First-principles data

Within r2SCAN+rVV10, B<sub>3</sub>PN<sub>2</sub> (space group No. 63) is found to have an average distance from P to its 3 nearest neighbors of 1.820 Å. Within r2SCAN meta-GGA, BaHfSbP (space group Cm) is found to have an average distance from P to its 3 nearest neighbors of 2.695 Å and an average distance from Sb to its 3 nearest neighbors of 2.962 Å.